DFT results

Ca3Nb2O8 in C2/m was studied in r2SCAN+D3(BJ)-ATM, where its electron band mass equals 1.81 m_e.

Within HSE, NaIH6 in R-3m (remark: doubtful) is found to have an electron band mass of 0.30 m_e.

Within optB88-vdW, Cu2InAlTe4 in I-4 is found to have an electron band mass of 0.05 m_e.

Within HLE16, Sr6Se3TeS2 in C2/m (remark: doubtful) is found to have an electron band mass of 0.53 m_e.

In2Al2PSbAs2 in Pm was studied in MS1, where its electron band mass equals 0.10 m_e.

Within r2SCAN+D3(BJ)-ATM, Rb2AuCuSe2 in C2/m is found to have an electron band mass of 0.43 m_e.

LaAl2LuO6 in P3m1 was studied in GGA-PBEsol, where its electron band mass equals 0.37 m_e.

CsAgSe in P4/nmm was studied in SG4, where its electron band mass equals 0.17 m_e.